Q: What does r2SCAN meta-GGA give for substitutional Mg in diamond cubic Si (Fd-3m) (energetically preferred configuration in each charge state)?
A: The principal value of the isotropic elastic dipole tensor, P, for q = -2 and EF = E_VBM (positive = expansive) is 6.4 eV.

Q: What does r2SCAN meta-GGA give for a Fe-for-Ni substitution in B2 NiAl (Pm-3m) (remark: not checked against measurements)?
A: The one third of the trace of the isotropic elastic dipole tensor, Tr(P)/3 (positive if the defect expands the lattice) is 0.8 eV.

Q: What does RPBE give for substitutional vanadium in bcc Mo (remark: the same calculation in PBEsol missed its lab check)?
A: The one third of the trace of the isotropic elastic dipole tensor, Tr(P)/3 (positive if the defect expands the lattice) is -3.6 eV.

Task: estimate the HSE06 hybrid DFT result for interstitial Na in zincblende GaP (F-43m) (at the global minimum of its migration energy profile) (remark: a rival form or path lies close; not checked against measurements).
Answer: principal value of the isotropic elastic dipole tensor, P, for q = +1 and EF = E_VBM (positive = expansive) 8.3 eV

Q: What does r2SCAN meta-GGA give for a Pb-for-Mg substitution in B1 MgO (energetically preferred configuration in each charge state) (remark: not checked against measurements)?
A: The principal value of the isotropic elastic dipole tensor, P, for q = +2 and EF = E_VBM (positive = expansive) is 14.2 eV.

Task: estimate the GGA-PBEsol result for a Cr-for-Ti substitution in rocksalt TiC (remark: not checked against measurements).
Answer: one third of the trace of the isotropic elastic dipole tensor, Tr(P)/3 (positive if the defect expands the lattice) -6.8 eV

Q: What does r2SCAN meta-GGA give for substitutional vanadium in diamond (C) (energetically preferred configuration in each charge state)?
A: The principal value of the isotropic elastic dipole tensor, P, for q = -1 and EF = E_VBM (positive = expansive) is 32.2 eV.

Q: What does GGA-PBEsol give for the vacancy in Ni (Fm-3m) (at the global minimum of its migration energy profile) (remark: the same calculation in RPBE missed its lab check)?
A: The one third of the trace of the isotropic elastic dipole tensor, Tr(P)/3 (positive if the defect expands the lattice) is -5.4 eV.

Q: What does GGA-PBEsol give for interstitial Mn in zinc-blende SiGe (F-43m) (an ordered alloy, in the lowest form on its migration path) (remark: not checked against measurements)?
A: The principal value of the isotropic elastic dipole tensor, P, for q = +1 and EF = E_VBM (positive = expansive) is 3.1 eV.

Task: estimate the GGA-PBEsol result for a Zr-for-Ta substitution in rocksalt TaC (Fm-3m) (remark: not checked against measurements).
Answer: one third of the trace of the isotropic elastic dipole tensor, Tr(P)/3 (positive if the defect expands the lattice) 6.2 eV

Q: What does RPBE give for substitutional Mg in Ag (Fm-3m) (remark: the same calculation in PBEsol missed its lab check)?
A: The one third of the trace of the isotropic elastic dipole tensor, Tr(P)/3 (positive if the defect expands the lattice) is 0.2 eV.

Task: estimate the DD-r2SCAN result for N on Ge's site in diamond-cubic Ge (Fd-3m) (in its lowest form at each charge).
Answer: isotropic elastic dipole in charge state 0 (positive for lattice expansion) -10.1 eV